{"compound": "Ba,Nb co-doped antipolar orthorhombic Pbca HfO2 with 6.25% Ba and 12.5% Nb on the cation sites", "system": "zero pressure, one Hf26Nb4Ba2O64 SQS", "method": "r²SCAN+rVV10", "remark": "not checked against measurements", "pseudocubic short-axis length [Å]": 5.025, "intermediate pseudocubic lattice constant [Å]": 5.085, "length of the longest pseudocubic cell edge [Å]": 5.256}
{"compound": "amorphous In-Ga-Zn-O (In:Ga:Zn = 1:3:6)", "system": "O atom (bonded to 2 Ga and 1 Zn; 2.93 Å from the defect) at interstitial H (charge -1; as H on metal; nearest metals Zn at 1.6 Å, Zn at 1.8 Å, Ga at 2.5 Å, Zn at 3.1 Å and Zn at 3.3 Å)", "method": "LAK on r²SCAN geometries", "remark": "such values missed their lab check; a learned potential made the glass; usually not the lowest form at this charge", "¹⁷O C_Q [MHz]": 4.38}
{"compound": "rupture of the Si–F bond on acid (H3O⁺) hydrolysis of Si(OH)3-F in water", "system": "1 explicit waters beyond the reactants, c(etchant) = 1 mol/L, associative", "method": "LC-ωPBE-D3(BJ)/SMD//B3LYP-D4", "remark": "this method missed its lab check; the change with temperature is unreliable; with so few waters the barrier may be far off", "log10 k (Eyring, per bond, k in s⁻¹, 80 °C, 1 M etchant)": -5.3, "log10 k (Eyring, per bond, k in s⁻¹, 160 °C, 1 M etchant)": -3.3}
{"compound": "bare Ir(111)", "system": "C atom (in C2CoNO3; bonded to O and Co, and to Ir of the surface) of reacted Co(CO)3(NO) (split into C2CoNO3 (on Ir) and CO (on Ir)), coverage 0.98 per nm²", "method": "RPBE ΔSCF on r²SCAN+rVV10 geometries", "remark": "its lab check passed, but had no case like this; other products may be lower", "BE(C 1s) relative to the Fermi edge with single-line experimental calibration [eV]": 285.46}